First-principles data

PET-OMat-S (machine-learned potential) run on SnGe2 (space group No. 164), biaxially strained by -1% in the (0001) plane finished: total energy per atom referenced to zero strain = 1.970 meV atom⁻¹, mean in-plane stress σ∥ (positive = tensile) = -1.132 GPa
WC run on MnPt5 (space group No. 65) finished: average DOS within approximately ±0.2 eV of the Fermi level = 1.074 states/eV per atom, DOS spin polarization near EF = 21.64 %, largest single-site spin moment (m_max) = 3.769 μB
PBEsol run on tetragonal strontium tungsten oxide finished: calculated minimum vertical band gap = 4.438 eV
MS-B86bl run on HfNbN2 (space group No. 51) finished: average DOS within approximately ±0.2 eV of the Fermi level = 0.416 states/eV per atom
r2SCAN run on B2CTe (space group No. 122) finished: single-crystal elastic constant C13 = 98.49 GPa, single-crystal elastic constant C33 = 328.1 GPa, single-crystal elastic constant C44 = 171.1 GPa, VRH Poisson's ratio = 0.160, longitudinal wave velocity of the polycrystalline aggregate = 7.981 km/s, vt (polycrystal) = 5.080 km/s
SevenNet-l3i5 (machine-learned potential) run on InCuSnS3 (space group P21/m) finished: wavenumber of the lowest-lying optical phonon at the Brillouin zone centre (negative if imaginary) = 28.60 1/cm
HSE06 run on In2Al2P3Sb (space group No. 160), biaxially strained by +2% in the (11-20) plane finished: calculated VBM–CBM gap = 0.82 eV
B3LYP+SOC run on Na2SrSnCl6 (space group No. 146) finished: single-crystal elastic constant C33 = 27.61 GPa, single-crystal elastic constant C44 = 10.59 GPa, VRH Poisson's ratio = 0.316, longitudinal wave velocity of the polycrystalline aggregate = 3.526 km/s, vt (polycrystal) = 1.828 km/s, Debye temperature ΘD from the average sound velocity = 196.3 K
HSE06 run on CsLi2Sb (space group No. 225) (remark: without LO-TO splitting) finished: highest-frequency Γ mode without LO–TO splitting = 188 1/cm
PBEsol run on NbPd2Cu (space group No. 123) finished: magnetic moment per atom = 0.20 Bohr magnetons per atom
PBEsol run on MgZn6Se5Te2 (space group R3m) (remark: doubtful: the gap is so narrow that the bands may be inverted) finished: conduction-band effective mass = 0.08 m_e
PBEsol run on CuInAl3GaO8 (space group No. 160) finished: calculated VBM–CBM gap = 0.00 eV
r2SCAN run on HfNi2Cu (space group No. 119) finished: mass density = 11.48 g cm⁻³, mean nearest-neighbor separation = 2.570 Å, lattice constant a = 3.635 Å, unit-cell parameter c = 7.871 Å, ⟨dNN⟩ (Hf site, 12-fold coordination) = 2.643 Å
HSE06 run on Ag3LiS2 (space group No. 166) finished: calculated minimum vertical band gap = 3.353 eV
r2SCAN run on ZrVNiSi3 (space group No. 38) finished: wavenumber of the lowest-lying optical phonon at the Brillouin zone centre (negative if imaginary) = 113.2 1/cm
LDA run on Mg2YLu2In (space group No. 156) finished: average DOS within approximately ±0.4 eV of the Fermi level = 0.796 states/eV per atom, mixing enthalpy with respect to P-3m1 Mg2Y3In and P-3m1 Mg2Lu3In = -1.398 meV atom⁻¹
PBEsol run on RuCu2Al (space group Pmmm) finished: wavenumber of the lowest-lying optical phonon at the Brillouin zone centre (negative if imaginary) = 114.8 1/cm
r2SCAN run on YCd2SbO6 (space group No. 146) (remark: without LO-TO splitting) finished: highest-frequency Γ mode without LO–TO splitting = 711 1/cm
MACE-MPA-0 (machine-learned potential) run on HfTiMoCo (space group No. 99) finished: formation energy per atom = -0.24 eV atom⁻¹
PET-OMat-S (machine-learned potential) run on NbV3Ni4 (space group No. 107) finished: mean atomic volume = 12.7 Å³/atom
HSE06 run on Ac2YTl3Te6 (space group C2/m), +1% biaxial strain in the (010) plane finished: calculated minimum vertical band gap = 2.171 eV, total energy per atom referenced to zero strain = 1.301 meV atom⁻¹, mean in-plane stress σ∥ (positive = tensile) = 0.528 GPa
r2SCAN run on CaTa2O6 (space group C2/m) finished: conduction-band effective mass = 1.22 m_e
SevenNet-l3i5 (machine-learned potential) run on TaW5 (space group Cmmm), -2.4% uniaxial strain along [001] finished: mean atomic volume = 16.3 Å³/atom
PBEsol run on sodium hexafluorohafnate(IV) (space group No. 162) finished: formation energy per atom = -3.38 eV atom⁻¹